First-principles data

## bare Ru(0001), reaction [C5H7O2]* + HfCp2Cl2 → Cl* + [C5H7O2]Hf(C5H5)2Cl* (HfCp2Cl2 = dichlorobis(cyclopentadienyl)hafnium) at a full inhibitor layer of acetylacetone (enol) (bound by Hacac → C5H7O2* + ½ H2; 2.5 per nm²), 1.57 nm² cell
r²SCAN+rVV10 results
remark: an unconfirmed saddle
Bader partial charge on the reacting Ru atom in the transition-state structure: 0.05 e
Bader partial charge on the reacting O atom in the transition-state structure: -1.23 e
Bader partial charge on the reacting Hf atom in the transition-state structure: 2.24 e
Bader partial charge on the reacting Cl atom in the transition-state structure: -0.63 e

## clean molybdenum (110) surface, reaction Ru(tmm)(CO)3 → Ru(tmm)(CO)2* + CO* (Ru(tmm)(CO)3 = tricarbonyl(trimethylenemethane)ruthenium) at a full inhibitor layer of bis(dimethylamino)dimethylsilane (bound by SiMe2(NMe2)2 → SiC6H17N2* + ½ H2; 2.0 per nm²), less one molecule per cell,, 1.54 nm² of surface per supercell
r²SCAN+rVV10 results
remark: an unconfirmed saddle; the inhibitors move aside, over an unknown barrier
Bader partial charge on the reacting Ru atom in the transition-state structure: 0.35 e
Bader partial charge on the reacting C atom in the transition-state structure: 0.11 e

## clean tungsten (110) surface, reaction Ru(dmbd)(CO)3 → Ru(dmbd)(CO)2* + CO* (Ru(dmbd)(CO)3 = tricarbonyl(2,3-dimethylbutadiene)ruthenium), 1.13 nm² of surface per supercell
r²SCAN+rVV10 results
Bader partial charge on the reacting Ru atom in the transition-state structure: 0.60 e
Bader partial charge on the reacting C atom in the transition-state structure: 0.25 e

## clean copper (111) surface, reaction RuO4 → RuO3* + O* at a full inhibitor layer of hexafluoroacetylacetone (enol) (bound by Hhfac → C5HO2F6* + ½ H2; 2.7 per nm²), 1.48 nm² of surface per supercell
r²SCAN+rVV10 results
remark: an unconfirmed saddle; the inhibitors move aside, over an unknown barrier
Bader partial charge on the reacting Ru atom in the transition-state structure: 1.54 e
Bader partial charge on the reacting O atom in the transition-state structure: -1.03 e